{"compound": "BeZnO2", "space_group": "I-42d", "system": "(110) surface, 9.1 Å film", "method": "PET-OMAD-S (machine-learned potential)", "surface energy γ [J m⁻²]": 1.3}
{"compound": "B4 Mo1 (1 1 0)", "space_group": "Immm", "system": "7.6 Å thick film", "method": "revPBE", "remark": "doubtful: it includes the strain energy of another functional's geometry", "surface energy γ [J m⁻²]": 1.9}
{"compound": "As4 In5 N1 (11-20)", "space_group": "R3m", "system": "8.5 Å thick film", "method": "DFT (PBE)", "surface energy γ [J m⁻²]": 0.3}
{"compound": "t-Te (0001)", "system": "17.9 Å thick film", "method": "PBE+SOC", "remark": "doubtful: it includes the strain energy of another functional's geometry", "surface energy γ [J m⁻²]": 0.4}